DFT results

Compound, Case, Method, Remark, Result
"TiN (100), bare", "tricarbonyl(cycloheptatriene)molybdenum adsorbed on a full inhibitor layer of acetylacetone (enol) (bound by Hacac → C5H7O2* + ½ H2; 3.4 per nm²), lateral cell area: 1.78 nm²", transition-state theory on optB88-vdW//r²SCAN+rVV10, not checked against measurements; its electronic state is in doubt; with estimated vibrations, Arrhenius activation energy of molecular desorption (250 °C) 0.64 eV; log10 of the rate constant of molecular desorption in s⁻¹ (150 °C) 10.3; log10 of the rate constant of molecular desorption in s⁻¹ (250 °C) 11.8; log10 of the rate constant of molecular desorption in s⁻¹ (350 °C) 12.8
amorphous SiO2 with 4.1 OH/nm², "MoCl5 adsorbed on a full inhibitor layer of benzoic acid (bound by PhCOOH + OH* → C7H5O2* + H2O; 3.4 per nm²), less one molecule per cell,, 10 Pa gas pressure, 1.45 nm² cell", transition-state theory on optB88-vdW//r²SCAN+rVV10, not checked against measurements; one patch of a glass that a learned potential made; the slab has a lower form; with estimated vibrations, "log10 of the equilibrium fractional coverage by the intact molecule, ignoring reactions (400 °C) -3.4"
disordered RuO2 on Ru(0001) with an OH density of 3.8 nm⁻² (ruthenium native-oxide model), "reaction CoCp2 → C10H9Co* + H* (by C-H scission, and then H2O leaves to the gas, taking the surface's OH with it; CoCp2 = bis(cyclopentadienyl)cobalt), 10 Pa gas pressure, 1.57 nm² cell", transition-state theory on optB88-vdW//r²SCAN+rVV10, r2SCAN+rVV10 missed its lab check on sticking probabilities; crowded by its periodic images; its electronic state is in doubt; one patch of a glass that a learned potential made; the adsorbed molecule is an ion, Arrhenius activation energy of the reaction from the adsorbed state (250 °C) 1.35 eV; log10 of the rate constant of the reaction from the adsorbed state in s⁻¹ (250 °C) -0.9
clean (110) surface of tungsten, "triethylaluminium adsorbed on a full inhibitor layer of butanethiol (bound by BuSH → C4H9S* + ½ H2; 6.1 per nm²), lateral cell area: 1.48 nm²", optB88-vdW//r²SCAN+rVV10, not checked against measurements, molecular adsorption energy (negative if bound) -0.68 eV
"native oxide of Co metal (wurtzite CoO(0001) model, 5.7 bridging OH groups per nm²)", "MoO2Cl2 adsorbed on a full inhibitor layer of aniline (bound by aniline + OH* → C6H6N* + H2O; 3.6 per nm²), lateral cell area: 1.40 nm²", r²SCAN+rVV10, not checked against measurements; includes a rearrangement of the surface, molecular adsorption energy (negative if bound) -1.95 eV
clean (111) surface of copper, "reaction C8H18O3P* → C8H17* + HO3P* at a full inhibitor layer of octylphosphonic acid (bound by OctPO3H2 → PC8H18O3* + ½ H2; 5.4 per nm²), lateral cell area: 1.48 nm²", transition-state theory on rev-vdW-DF2//r²SCAN+rVV10, "r2SCAN+rVV10 missed its lab check on layers' densities and losses; a higher saddle may lie on the way; a surface atom is also pulled from its site; an unconfirmed saddle; faster ways of decomposing weren't searched; other bonds change too; the product can fall back, so it assumes a further step that takes 1 s; the products may lie far above their lowest places; with estimated vibrations", "log10 of the net rate per site in s⁻¹, ignoring competing reactions (150 °C) -28.5; log10 of the net rate per site in s⁻¹, ignoring competing reactions (250 °C) -23.1; log10 of the net rate per site in s⁻¹, ignoring competing reactions (350 °C) -19.4; log10 of the net rate per site in s⁻¹, ignoring competing reactions (450 °C) -16.7"
"amorphous HfO2 with 6.7 OH per nm², carrying the product of O-H* + Ru(cymene)(chd) → O-Ru(cymene)(chd·H)*", "reaction Ru(cymene)(chd·H)* + H2 → RuH(cymene)* + chd·H2, 1.19 nm² cell", rev-vdW-DF2//r²SCAN+rVV10, not checked against measurements; one patch of a glass that a learned potential made, reaction energy (from the separated reactants to the adsorbed products) 1.06 eV; reaction energy (from the separated reactants to the separated products) 1.39 eV; desorption energy of the gaseous product 0.33 eV
"bare cubic TaN(100), distorted", "reaction Hf(NMe2)4 → C8H23HfN4* + H* (by C-H scission, on the surface's metal atoms; Hf(NMe2)4 = tetrakis(dimethylamido)hafnium) at a full inhibitor layer of ethanol (bound by EtOH → C2H5O* + ½ H2; 7.8 per nm²), lateral cell area: 1.54 nm²", rev-vdW-DF2//r²SCAN+rVV10, "not checked against measurements; from a constrained structure, not a true saddle; its electronic state is in doubt; the ideal slab's distortion is peculiar to this cell", "transition-state energy (relative to the separated reactants) 4.63 eV; activation barrier (from the adsorbed state) 5.13 eV; shift of the transition-state energy by the inhibitor (inhibited less uninhibited surface, each at its best site) 7.46 eV"
Si0.5Ge0.5(100)-(2×1) slab with one H adsorbed on each atom of the surface dimers, "reaction MoOCl4 → MoOCl3* + Cl* (opening one of the surface's Si-Ge bonds), lateral cell area: 1.22 nm²", r²SCAN+rVV10, this method missed its lab check on barriers; a lower path may exist; a spin crossing wasn't calculated; a structure isn't fully relaxed; an electron probably moves on adsorption; its electronic state is in doubt; one random arrangement of the alloy; other bonds change too, activation barrier (from the adsorbed state) 0.88 eV
clean (0001) surface of ruthenium, "reaction [C3H3N2]* + HfCl4 → Cl* + [C3H3N2]HfCl3* at a full inhibitor layer of imidazole (bound by imidazole → C3H3N2* + ½ H2; 4.4 per nm²), lateral cell area: 1.57 nm²", r²SCAN+rVV10, "not checked against measurements; from a constrained structure, not a true saddle; the top may be a constrained point on the way into the layer", transition-state energy (relative to the separated reactants) -0.20 eV
hydroxylated m-ZrO2(-111) with 4.5 × 10¹⁴ bridging OH/cm², "(benzene)(1,3-cyclohexadiene)ruthenium adsorbed, lateral cell area: 1.33 nm²", optB88-vdW//r²SCAN+rVV10, not checked against measurements, molecular adsorption energy (negative if bound) -1.03 eV
clean (110) surface of molybdenum, "Mo(CO)6 adsorbed on a full inhibitor layer of diethyl sulfide (bound by Et2S → C2H5S* + C2H5*; 2.6 per nm²), lateral cell area: 1.54 nm²", transition-state theory on optB88-vdW//r²SCAN+rVV10, not checked against measurements; with estimated vibrations, Arrhenius activation energy of molecular desorption (250 °C) 0.55 eV; log10 of the rate constant of molecular desorption in s⁻¹ (150 °C) 9.9; log10 of the rate constant of molecular desorption in s⁻¹ (250 °C) 11.2; log10 of the rate constant of molecular desorption in s⁻¹ (350 °C) 12.0
amorphous Si3N4 with 4.3 NH2 and 4.3 NH per nm², "reaction N-H* + Ru(EtCp)2 → N-Ru(EtCp)* + EtCpH (Ru(EtCp)2 = bis(ethylcyclopentadienyl)ruthenium) at a full inhibitor layer of (3-aminopropyl)triethoxysilane (bound by APTES → SiC9H22NO3* + H*; 1.7 per nm²), 1.16 nm² cell", ωB97M-V//r²SCAN+rVV10, not checked against measurements; its edge-sharing tetrahedra may be unusually reactive; one patch of a glass that a learned potential made; the reference layer relaxed to a lower form; the slab has a lower form, reaction energy (from the separated reactants to the adsorbed products) 1.71 eV
amorphous MoO3 with 4.1 OH per nm² (a model of molybdenum's native oxide), "MoCl5 adsorbed on a full inhibitor layer of (dimethylamino)trimethylsilane (bound by SiMe3(NMe2) + H* → SiC3H9* + C2H7N; 2.7 per nm²), less one molecule per cell,, 1.46 nm² cell", HSE06-D3(BJ)//r²SCAN+rVV10, not checked against measurements; one patch of a glass that a learned potential made, molecular adsorption energy (negative if bound) -1.26 eV
AlN(0001) surface (3/4 ML NH2 + 1/4 ML NH3 atop Al) bearing N-MoOF3* formed from N-H* and MoOF4 with release of HF, "reaction MoOF3* + H2 → MoHOF2* + HF, lateral cell area: 1.00 nm²", ωB97M-V//r²SCAN+rVV10, not checked against measurements; the polar slab has an unscreened field; the precursor's own reaction is doubtful; the reference surface relaxed to a lower form, activation barrier (from the adsorbed state) 1.48 eV; transition-state energy (relative to the separated reactants) 1.39 eV; reaction energy (from the separated reactants to the adsorbed products) 0.98 eV; reaction energy (from the separated reactants to the separated products) 1.40 eV; desorption energy of the gaseous product 0.41 eV
clean (110) surface of tantalum, "reaction Hf(NMe2)4 → C8H23HfN4* + H* (by C-H scission; Hf(NMe2)4 = tetrakis(dimethylamido)hafnium), lateral cell area: 1.23 nm²", r²SCAN+rVV10, this method missed its lab check on barriers, activation barrier (from the adsorbed state) 0.38 eV; transition-state energy (relative to the separated reactants) -3.13 eV